{"formula": "Ba2SrMoO6", "sg": "P21/c", "case": "bands: hse06, direction: fastest, kelvin: 300, field: 100, length: 50", "xc": "ensemble Monte Carlo (on r2SCAN's valleys corrected by HSE06)", "remark": "with couplings borrowed from higher states", "peak drift velocity vp of electrons [10⁷ cm/s]": 0.87, "field strength at which the electron drift velocity rises to 90% of its maximum [kV/cm]": 640, "drop in electron drift velocity from its peak to its value at twice the peak field [%]": 8, "electron vd (100 kV/cm) [10⁷ cm/s]": 0.31, "electron ⟨E⟩ at 100 kV/cm [eV]": 0.052, "average electron velocity over the first 50 nm at 100 kV/cm [10⁷ cm/s]": 0.29}